Computed values

ordered CuGaS$_{1.5}$Se$_{0.5}$ (Cm, monoclinic) by r²SCAN+rVV10 => ΔE$_{f}$ -0.5 eV atom⁻¹
ordered Hf$_{0.5}$Zr$_{1.5}$PtN (P3m1, trigonal) by MACE-MPA-0 (machine-learned potential) => ΔE$_{f}$ -1.3 eV atom⁻¹
intermetallic HfZr$_{4}$Ga (P4/mmm, tetragonal) by LAK (remark: doubtful: it includes the strain energy of another functional's geometry) => ΔE$_{f}$ -0.1 eV atom⁻¹
Li4SrBi2 (R-3m) by DFT (PBEsol) => ΔE$_{f}$ -0.7 eV atom⁻¹
Ta3Ru4Al (Cmmm) by SevenNet-0 (machine-learned potential) => ΔE$_{f}$ -0.5 eV atom⁻¹
intermetallic TiIrCu (Cmcm, orthorhombic) by r²SCAN+D3(BJ)-ATM => ΔE$_{f}$ -0.5 eV atom⁻¹
lanthanum niobium sulfide (LaNbS$_{4}$) (C2/c, monoclinic) by DFT (PBEsol) => ΔE$_{f}$ -1.4 eV atom⁻¹
intermetallic Ag$_{2}$CuIn (Pmm2, orthorhombic) by r2SCAN meta-GGA (remark: doubtful: it relaxed to a cell whose proportions differ from the given one's by over 8%) => ΔE$_{f}$ 0.0 eV atom⁻¹
zirconium copper aluminum silicide (Zr$_{3}$CuAl$_{3}$Si$_{2}$) (P-62m, hexagonal) by DFT (PBEsol) => ΔE$_{f}$ -0.7 eV atom⁻¹
Zr3FeO (Pm-3m) by BLYP (remark: not the ground state; doubtful: it includes the strain energy of another functional's geometry) => ΔE$_{f}$ -1.0 eV atom⁻¹
ordered Cd$_{0.5}$Zn$_{0.5}$S$_{0.25}$Se$_{0.75}$ (Amm2, orthorhombic) by DFT (PBEsol) => ΔE$_{f}$ -0.6 eV atom⁻¹
intermetallic Cr$_{3}$MoRu$_{2}$ (R-3m, rhombohedral) by RPA@r²SCAN => ΔE$_{f}$ 0.2 eV atom⁻¹
scandium yttrium gallium nitride (Sc$_{2}$YGaN$_{4}$) (C2/m, monoclinic) by r²SCAN+SOC => ΔE$_{f}$ -1.5 eV atom⁻¹
MoO3 (P-421m) by DFT (PBEsol) => ΔE$_{f}$ -2.0 eV atom⁻¹ [lab value: MoO3 (molybdite, Pnma): formation enthalpy -745.2 kJ/mol (298 K)]
intermetallic TaNbCuNi (P4mm, tetragonal) by HSE06 hybrid DFT (remark: doubtful: it includes the strain energy of another functional's geometry) => ΔE$_{f}$ 0.0 eV atom⁻¹
intermetallic Mo$_{2}$RuAg (P4mm, tetragonal) by r2SCAN meta-GGA => ΔE$_{f}$ 0.4 eV atom⁻¹